Calculated properties

* Mg₁₉SiO₂N₁₀ [P6₃/mmc, #194]: DFT-r2SCAN density ρ 2.69 g/cm^3, cohesive energy Ec 3.86 eV/atom
* V₃CP [Pnma, #62]: DFT-r2SCAN density ρ 5.74 g/cm^3, formation energy with respect to competing phases 56 meV per atom, cohesive energy Ec 5.75 eV/atom, electronic density of states at the Fermi level N(EF) 0.70 per eV per atom
* YBiSe₃ [P2₁/m, #11], spin-restricted: r2SCAN+rVV10 density ρ 6.57 g/cm^3, cohesive energy Ec 4.25 eV/atom
* MoGe [P4/nmm, #129], spin-restricted: r2SCAN+rVV10 density ρ 9.33 g/cm^3, cohesive energy Ec 5.15 eV/atom, electronic density of states at the Fermi level N(EF) 0.237 per eV per atom
* YVNi [P4/nmm]: DFT-r2SCAN density ρ 5.95 g/cm^3, formation energy with respect to competing phases 139 meV per atom, cohesive energy Ec 4.59 eV/atom, electronic density of states at the Fermi level N(EF) 0.77 per eV per atom
* Ti4MoNi3 [P4/mmm]: DFT-r2SCAN density ρ 6.88 g/cm^3, cohesive energy Ec 5.08 eV/atom, electronic density of states at the Fermi level N(EF) 0.898 per eV per atom
* CaBeB₄O₈ [P2₁, #4]: DFT-r2SCAN density ρ 3.15 g/cm^3, cohesive energy Ec 6.56 eV/atom
* NbGe2 [I4/mmm], no spin: DFT-r2SCAN density ρ 8.11 g/cm^3, cohesive energy Ec 4.97 eV/atom, electronic density of states at the Fermi level N(EF) 0.288 per eV per atom; vs measured: NbGe2 (CrSi2 type, P6222): density = 8.295 g/cm³ (X-ray density)